First-principles data

We ran r²SCAN on r²SCAN+rVV10 geometries on a surface Co atom (bonded to H and 9 Co, and to 2 B of the adsorbate; level with the adsorbate-free surface's top heavy atom) beside reacted B2H6 (split into B2H5 (on Co) and H (on Co)) on clean Co(0001) (θ = 1.19 nm⁻²) (remark: other products may be lower) and found that its Bader charge of Co (ground state) is 0.05 e, its Bader charge of Co (with the core hole, counting its charge) is -0.05 e, its local spin moment of Co (ground state) is 1.43 μB and its local spin moment of Co (with the core hole) is 0.24 μB.